Computed values

Q: What does r2SCAN+rVV10, against HSE06's band edges give for a Sb_{Te} center in monoclinic Ag2CdSiTe3Se [Cm, #8]?
A: The distance of the deepest charge transition level from the closer band edge is 0.48 eV and the depth of the impurity acceptor level above the top of the valence band is 0.48 eV.

Q: What does r2SCAN give for orthorhombic LaY2Ge2Te [Pmmn, #59]?
A: The net spin moment is 0.0 μB per atom.

Q: What does r2SCAN give for orthorhombic AlZr3Si2Se3 [Pmmn, #59]?
A: The net spin moment is 0.0 μB per atom.

Q: What does r2SCAN give for tetragonal LaCeO2 [P-4m2, #115]?
A: The site magnetic moment (max.) is 0.98 μ_B, the μ_0M_s is 0.39 T, the Fermi-level spin polarization magnitude is 85 % and the E(lowest non-FM order) − E(FM) is 24.5 meV per magnetic atom.